Simulation summary

Within PET-OMat-S (machine-learned potential), Hf4ZnIn3 in I4/mmm is found to have an elastic stiffness constant C44 of 74.00 GPa, a Hill-averaged Poisson ratio of 0.300, a longitudinal sound velocity vl (polycrystalline) of 3.783 km s⁻¹, a speed of sound (shear waves, polycrystal) of 2.022 km s⁻¹ and a Debye temperature derived from elastic moduli of 244.5 K. LuGaO3 in Pm-3m was studied in hybrid DFT (HSE06), where its heat of formation equals -2.48 eV/atom. monoclinic Ca-Pd-Pt-Zn compound Ca4Pd3PtZn2 in C2 was studied in DFT (PBEsol), where its frequency of the lowest Γ-point optical mode (negative values denote imaginary frequencies) equals 72.25 1/cm. Within r²SCAN-L, tetragonal Al1 Au2 B1 Se4 in I-4 (cell parameters taken from Ag2AlBSe4) is found to have a conduction-band effective mass of 0.09 m_e. orthorhombic cobalt iridium aluminum germanide Co3Ir3Al5Ge in Cmm2 was studied in PBEsol+DMFT, where its largest long-lived d-shell local moment in the paramagnetic state equals 0.337 Bohr magnetons, its maximum instantaneous local moment of a d shell equals 1.352 Bohr magnetons and its quasiparticle mass enhancement factor m*/mb equals 1.527. double perovskite Ba2CdWO6 in Fm-3m was studied in DFT (PBEsol), where its volumetric mass density equals 7.653 g/cm^3, its ⟨dNN⟩ equals 2.160 Å, its a-axis length equals 8.334 Å and its mean distance between the cadmium site and the 6 closest atoms equals 2.245 Å. Within PET-OMat-S (machine-learned potential), rhombohedral Mg1 O6 Pb1 V1 Zn1 in R3 (remark: without LO-TO splitting) is found to have a highest Γ-point phonon frequency of 709 1/cm. Within CHGNet 0.3.0 (machine-learned potential), hcp Ru in P63/mmc (+1.6% biaxial strain in the (0001) plane) (remark: without LO-TO splitting) is found to have a highest Γ-point phonon frequency of 107 1/cm.